First-principles data

Calculations on barium zirconium selenide (space group No. 62) with r²SCAN+rVV10 yield an electrons per atom (filled shells, Ba 5p) of 6.0, a band centre from the valence band top (filled shells, Ba 5p) of -12.83 eV, an electrons per atom (filled shells, Zr 4d) of 2.6, an electrons per atom (filled shells, Se 4p) of 4.9 and a band centre from the valence band top (filled shells, Se 4p) of -2.36 eV.